DFT results

Calculations on monoclinic Ge1 Si7 in C2/m, No. 12 with PET-OMat-S (machine-learned potential) (remark: doubtful) yield an average volume per atom of 22 Å³ per atom.

With HISS, we obtain for the hexagonal C2 In1 S1 Sc4 (11-20) surface in P-6m2, No. 187 (5.0 Å thick film) (remark: doubtful: it includes the strain energy of another functional's geometry) a surface energy σ of 1.8 J/m2.

With GGA-PBEsol, we obtain for the (100) surface of Pt2Cu in Pnma (7.6 Å film) a surface energy σ of 2.2 J/m2.

With HSE, we obtain for a Bi_{Te} center in tetragonal Li8 N2 Te1 in I41md, No. 109 (sublattice concentration 1/4) a ΔE_sub of 2.7 eV.

Calculations on a neutral Mg vacancy in CaMgGe in P4/nmm (48-atom cell, from the pure elements) with PET-OMAD-S+D3(BJ) (machine-learned potential) yield a defect formation energy of 1.7 eV.

Calculations on an Au_{Cu} center in tetragonal Ag1 Cu2 Pt1 in I4/mmm, No. 139 (sublattice concentration 1/16) with HSE yield a density of electronic states g(E) within roughly 0.4 eV on either side of the Fermi level of 0.215 states/eV per atom.

With GGA-PBEsol, we obtain for Mg substituting for Ca in CaB2H8 in P42/m (1 in 4) a ΔE_sub of 2.0 eV.

Calculations on a film, in (110) orientation, of Ag2 In1 Y1 (approximately 10 Å thick) with HSEsol yield a density of electronic states g(E) within roughly 0.2 eV on either side of the Fermi level of 0.431 states/eV per atom.

With GGA-PBEsol, we obtain for the (001) surface of ZrAuGa in Pnma (11.8 Å film) a density of electronic states g(E) within roughly 0.2 eV on either side of the Fermi level of 0.836 states/eV per atom.

With GW (G₀W₀@r2SCAN), we obtain for monoclinic Cd2 Hg1 Se6 Zn3 in Cm, No. 8 a calculated width of the largest electronic gap close to E_F of 1.280 eV and a calculated occupied-unoccupied gap of 1.280 eV.

Calculations on a neutral Au-on-K antisite in K2AuSb in Cmcm (32-atom cell, from the pure elements) with GGA-PBEsol yield a defect formation energy of 0.9 eV.

Calculations on Mo substituting for Ta in Ta2Fe3Ni in R-3m (1 in 8) with GGA-PBEsol yield a ΔE_sub of 0.6 eV.